| crystal | symmetry | system | theory | result |
|---|---|---|---|---|
| LuNi2B2C (lutetium nickel borocarbide) | I4/mmm, No. 139 | (100) facet, 3.4 Å thick film | DFT-PBE | density of electronic states g(E) within roughly 0.2 eV on either side of the Fermi level 0.514 states/eV per atom |
| NaCl-type indium(II) telluride | - | (110) facet, 6.7 Å thick film | DFT-PBE | mean nearest-neighbour distance 3.082 Å; film thickness (nucleus to nucleus) 4.314 Å; separation of the closest pair of atoms 3.073 Å |
| In3P2As | I-4m2, No. 119 | (100) facet, 4.2 Å thick film | PBE+D4 | VBM depth below vacuum 5.3 eV |
| Zr2NbCN2 | Imm2, No. 44 | (010) facet, 9.0 Å thick film | DFT (r2SCAN) | surface energy γ 1.5 J/m² |